Calculated properties

[PBEsol] HfIr8 intermetallic (I4/mmm): DOS within ~0.2 eV of E_F = 1.110 states/eV per atom, arithmetic mean of the Voigt and Reuss shear moduli = 196.6 GPa, modulus of elasticity (Hill average) = 495.2 GPa, c11 = 625.4 GPa, c12 = 148.7 GPa, c13 = 251.7 GPa
[r2SCAN+SOC] Sc12TiIn3 intermetallic (P4/mmm), aluminum on the indium site (site 1 of 2), 1 in 6: DOS within ~0.4 eV of E_F = 1.329 states/eV per atom
[rVV10] H3CdSI3 (P1), 2D form, 1 layer: formation enthalpy = -0.40 eV atom⁻¹
[rVV10] Ag2BrCl3 (Pm), sheet, 2 layers (remark: doubtful): work function = 6.97 eV
[TASK] LiSrP (lithium strontium phosphide) (P6_3/mmc), (11-20) facet, 4.3 Å film: ionization potential = 2.20 eV
[AM05] Ga2Al4As3Sb3 (Pm), neutral Al-on-As antisite (site 1 of 3), 24-atom cell, from the pure elements (remark: doubtful: it includes the strain energy of another functional's geometry): ΔE_f = 2.25 eV
[r2SCAN] 3C-silicon carbide (F-43m), copper on the silicon site, 1 in 27: calculated ε(lowest unoccupied) − ε(highest occupied) = 0.000 eV
[PBEsol] Ga4Te2SeS, neutral vacancy on the gallium sublattice (site 7 of 8) in a sheet, 32-atom cell (remark: doubtful): work function = 5.43 eV
[r2SCAN-L] Ca3LaAl8 intermetallic (R3m), neutral vacancy on the aluminum sublattice (site 4 of 4), 48-atom cell, from the pure elements (remark: doubtful: it includes the strain energy of another functional's geometry): ΔE_f = 1.40 eV
[PBEsol] zinc-blende CuCl (F-43m): highest zone-center phonon frequency of the computed cell = 256.8 cm^-1
[v2-sregTM] Zr2Zn3 intermetallic (P4/mbm): DOS within ~0.4 eV of E_F = 0.491 states/eV per atom
[PBEsol+DMFT] CoTeBr (Pmmn), sheet, 1 layer: maximum long-time d-shell magnetic moment in the paramagnetic phase = 0.217 Bohr magnetons, largest unscreened (instantaneous) d-shell local moment = 1.372 Bohr magnetons, quasiparticle mass renormalization = 1.663